Calculations on adsorbed Al(C2H5)2I → adsorbed Al(C2H5)2 + adsorbed I on η2-CuAl(001) with Al/Cu termination, lattice axes labelled so that b < c < a with rev-vdW-DF2 (remark: the saddle has no imaginary mode on a rigid slab) yield a breaking Al-I bond distance at the TS of 4.11 Å, a net adsorbate charge at the transition state from Bader analysis of -0.35 e and a zero-point vibrational energy correction to the forward reaction barrier of -0.01 eV.